Computed values

| Formula | Case | Theory | Remark | Result |
|---|---|---|---|---|
| gallium zinc oxide (amorphous, 2 Ga per 1 Zn) | Ga atom (bonded to 4 O; 3.87 Å from the defect) at an O vacancy (charge 0; the missing O was bonded to 3 Ga; nearest metals Ga at 1.4 Å, Ga at 1.5 Å, Ga at 2.8 Å, Ga at 3.4 Å and Ga at 3.6 Å) | DFT (r2SCAN) | such values missed their lab check; a learned potential made the glass; includes a lasting rearrangement of the glass | ⁷¹Ga NMR quadrupolar coupling parameter C_Q 15.4 MHz; asymmetry parameter of the nuclear quadrupole interaction 0.18 |
| indium gallium oxide (amorphous, 1 In per 5 Ga) | Ga atom (bonded to 4 O; 2.91 Å from the defect) at interstitial H (charge -1; as H on metal; nearest metals Ga at 1.5 Å, In at 2.5 Å, Ga at 2.8 Å, Ga at 2.9 Å and Ga at 3.2 Å) | DFT (r2SCAN) | such values missed their lab check; a learned potential made the glass; usually not the lowest form at this charge | ⁷¹Ga NMR quadrupolar coupling parameter C_Q 20.0 MHz; asymmetry parameter of the nuclear quadrupole interaction 0.23 |
| indium gallium oxide (amorphous, 1 In per 2 Ga) | Ga atom (bonded to 5 O at 1.91 to 2.00 Å), pristine, quenched model 6 | HSE06 on r²SCAN geometries | such values missed their lab check; a learned potential made the glass | ⁷¹Ga NMR quadrupolar coupling parameter C_Q -16.9 MHz |
| amorphous Ga2O3 | Ga atom (bonded to 5 O; 2.53 Å from the defect) at interstitial H (charge -1; as a hydroxyl; nearest metals Ga at 2.5 Å, Ga at 2.5 Å, Ga at 2.8 Å, Ga at 2.9 Å and Ga at 3.1 Å) | DFT (r2SCAN) | such values missed their lab check; a learned potential made the glass; metals trap two of the electrons | ⁷¹Ga NMR quadrupolar coupling parameter C_Q -22.2 MHz; asymmetry parameter of the nuclear quadrupole interaction 0.63 |
| gallium zinc oxide (amorphous, 1 Ga per 2 Zn) | Ga atom (bonded to 4 O; 3.67 Å from the defect) at an O vacancy holding one H (charge -1; as H on metal; the missing O was bonded to 3 Ga; nearest metals Ga at 1.5 Å, Ga at 1.9 Å, Ga at 2.0 Å, Zn at 2.5 Å and Zn at 3.4 Å) | DFT (r2SCAN) | such values missed their lab check; a learned potential made the glass; it may ionize in a larger cell; metals trap two of the electrons, and in HSE06 such forms are almost never as stable as charge +1; the sign means little, as η is near 1 | ⁷¹Ga NMR quadrupolar coupling parameter C_Q -8.2 MHz; asymmetry parameter of the nuclear quadrupole interaction 0.90 |
| a-InGaZnO (In:Ga:Zn = 1:3:2) | Ga atom (bonded to 4 O; 3.10 Å from the defect) at interstitial H (charge -1; as H on metal; nearest metals Ga at 1.8 Å, In at 1.9 Å, Ga at 3.1 Å, Ga at 3.3 Å and Ga at 3.3 Å) | DFT (r2SCAN) | such values missed their lab check; a learned potential made the glass; usually not the lowest form at this charge; includes a lasting rearrangement of the glass | ⁷¹Ga NMR quadrupolar coupling parameter C_Q -23.2 MHz; asymmetry parameter of the nuclear quadrupole interaction 0.64 |
| a-InGaZnO (In:Ga:Zn = 1:4:1) | Ga atom (bonded to 4 O at 1.81 to 1.89 Å) (the 3rd highest in coupling of 4 such), pristine, quenched model 3 | HSE06 on r²SCAN geometries | such values missed their lab check; a learned potential made the glass | ⁷¹Ga NMR quadrupolar coupling parameter C_Q 14.0 MHz |
| gallium zinc oxide (amorphous, 5 Ga per 1 Zn) | Ga atom (bonded to 4 O; 3.71 Å from the defect) at interstitial H (charge +1; as a hydroxyl; nearest metals Ga at 2.4 Å, Ga at 2.4 Å, Ga at 2.8 Å, Zn at 2.9 Å and Ga at 3.0 Å) | HSE06 on r²SCAN geometries | such values missed their lab check; a learned potential made the glass | ⁷¹Ga NMR quadrupolar coupling parameter C_Q 10.6 MHz |
| a-InGaZnO (In:Ga:Zn = 2:3:1) | Ga atom (bonded to 4 O; 2.77 Å from the defect) at interstitial H (charge -1; as a hydroxyl; nearest metals Ga at 2.4 Å, Ga at 2.5 Å, In at 2.6 Å, Ga at 2.8 Å and In at 3.2 Å) | HSE06 on r²SCAN geometries | such values missed their lab check; a learned potential made the glass; the structure isn't a minimum in HSE06; metals trap two of the electrons, and in HSE06 such forms are almost never as stable as charge +1 | ⁷¹Ga NMR quadrupolar coupling parameter C_Q 19.6 MHz |
| a-InGaZnO (In:Ga:Zn = 3:2:1) | Ga atom (bonded to 4 O at 1.84 to 1.89 Å), pristine, quenched model 5 | HSE06 on r²SCAN geometries | such values missed their lab check; a learned potential made the glass | ⁷¹Ga NMR quadrupolar coupling parameter C_Q 7.7 MHz |
| gallium zinc oxide (amorphous, 1 Ga per 5 Zn) | Ga atom (bonded to 4 O at 1.83 to 1.88 Å), pristine, quenched model 3 | DFT (r2SCAN) | such values missed their lab check; a learned potential made the glass | ⁷¹Ga NMR quadrupolar coupling parameter C_Q 15.6 MHz; asymmetry parameter of the nuclear quadrupole interaction 0.61 |
| amorphous In-Ga-Zn oxide (In:Ga:Zn = 1:3:6) | Ga atom (bonded to 4 O; 3.44 Å from the defect) at interstitial H (charge -1; as H on metal; nearest metals Zn at 1.6 Å, Zn at 1.8 Å, Ga at 2.5 Å, Zn at 3.1 Å and Zn at 3.3 Å) | LAK on r²SCAN geometries | such values missed their lab check; a learned potential made the glass; usually not the lowest form at this charge | ⁷¹Ga NMR quadrupolar coupling parameter C_Q 15.6 MHz |
| amorphous Ga-Zn oxide (Ga:Zn = 1:1) | Ga atom (neighbours O at 1.81, 1.82 and 1.93 Å; H at 1.65 Å; nearest metal Zn at 3.00 Å; 1.65 Å from the defect) at an O vacancy holding two H (charge +2; as one H on metal and a hydroxyl; the missing O was bonded to 1 Ga and 2 Zn; nearest metals Ga at 1.7 Å, Zn at 2.1 Å, Zn at 2.1 Å, Zn at 2.9 Å and Zn at 3.8 Å) | DFT (r2SCAN) | such values missed their lab check; a learned potential made the glass | ⁷¹Ga NMR quadrupolar coupling parameter C_Q 14.6 MHz; asymmetry parameter of the nuclear quadrupole interaction 0.76 |
| indium gallium oxide (amorphous, 2 In per 1 Ga) | Ga atom (bonded to 4 O; to 5 O without the defect; 3.38 Å from the defect) at an O vacancy (charge 0; the missing O was bonded to 1 In and 2 Ga; nearest metals In at 1.5 Å, Ga at 1.9 Å, In at 3.2 Å, Ga at 3.2 Å and Ga at 3.4 Å) | LAK on r²SCAN geometries | such values missed their lab check; a learned potential made the glass; includes a lasting rearrangement of the glass; the sign means little, as η is near 1 | ⁷¹Ga NMR quadrupolar coupling parameter C_Q -19.1 MHz |
| amorphous In-Ga-Zn oxide (In:Ga:Zn = 1:2:1) | Ga atom (bonded to 4 O; 3.89 Å from the defect) at interstitial H (charge -1; as H on metal; nearest metals Ga at 1.6 Å, In at 2.1 Å, Zn at 2.9 Å, Zn at 3.4 Å and Zn at 3.4 Å) | HSE06 on r²SCAN geometries | such values missed their lab check; a learned potential made the glass; usually not the lowest form at this charge; includes a lasting rearrangement of the glass | ⁷¹Ga NMR quadrupolar coupling parameter C_Q -11.1 MHz |
| amorphous In-Ga oxide (In:Ga = 3:1) | Ga atom (bonded to 4 O at 1.83 to 1.87 Å), defect-free, quenched sample 5 | HSE06 on r²SCAN geometries | such values missed their lab check; a learned potential made the glass | ⁷¹Ga NMR quadrupolar coupling parameter C_Q 12.7 MHz |
| amorphous InGaZnO4 | Ga atom (bonded to 4 O; 3.30 Å from the defect) at an O vacancy holding one H (charge -1; as H on metal; the missing O was bonded to 2 In, 1 Ga and 1 Zn; nearest metals In at 1.8 Å, Zn at 1.9 Å, Ga at 2.3 Å, In at 2.6 Å and Zn at 3.0 Å) | DFT (r2SCAN) | such values missed their lab check; a learned potential made the glass; it may ionize in a larger cell; metals trap two of the electrons, and in HSE06 such forms are almost never as stable as charge +1; the sign means little, as η is near 1 | ⁷¹Ga NMR quadrupolar coupling parameter C_Q -21.5 MHz; asymmetry parameter of the nuclear quadrupole interaction 0.98 |